When Ag10CoNi (space group I4/mmm, No. 139) is calculated with DFT (PBEsol), the formation energy is 0.1 eV per atom.
When Mo5S2Se6Te2 (space group P3m1, No. 156) is calculated with optB88-vdW (remark: doubtful: it includes the strain energy of another functional's geometry), the formation energy is -0.4 eV per atom.
We ran SCAN on Sc2Ga3AlN6 (space group Cmmm, No. 65) (remark: doubtful: it includes the strain energy of another functional's geometry) and found that its formation energy is -1.0 eV per atom.
When silver aluminum oxide (space group P6_3/mmc, No. 194) is calculated with MS2 (remark: doubtful: it includes the strain energy of another functional's geometry), the formation energy is -2.1 eV per atom.
When barium zinc oxysulfide (space group P6_3mc, No. 186) is calculated with DFT (PBEsol), the formation energy is -1.8 eV per atom.
We ran DFT (PBEsol) on PtAg (space group Pmmn, No. 59) and found that its formation energy is 0.0 eV per atom.
We ran HSE06+D3(BJ) on SnTi3S8 (space group C2/m, No. 12) and found that its formation energy is -1.3 eV per atom.
We ran PET-OMat-S (machine-learned potential) on TaNbSiC3 (space group P3m1, No. 156) and found that its formation energy is 0.1 eV per atom.
We ran DFT (PBEsol) on AlV3O6 (space group R3, No. 146) (remark: not the ground state) and found that its formation energy is -2.5 eV per atom.
When NbSi2C3 (space group P3m1) is calculated with PET-OMat-S (machine-learned potential), the formation energy is 0.0 eV per atom.
When Mo2WMn6Pt3 (space group C2/m, No. 12) is calculated with DFT (PBEsol), the formation energy is -0.1 eV per atom.
When rhombohedral Ir3Te8 is calculated with mBEEF, the formation energy is -0.3 eV per atom.
We ran HSE06 hybrid DFT on Sc2Pt2Ni2ZnIn (space group P-4m2, No. 115) and found that its formation energy is -0.8 eV per atom.
When AlInGaBSb4 (space group Pm, No. 6) is calculated with LAK (remark: doubtful: it includes the strain energy of another functional's geometry), the formation energy is 0.0 eV per atom.
We ran DFT-LDA on nickel sulfarsenide (space group Pmn2_1, No. 31) and found that its formation energy is -0.5 eV per atom.
When NiAgAl (space group Cmcm, No. 63) is calculated with AM05, the formation energy is -0.3 eV per atom.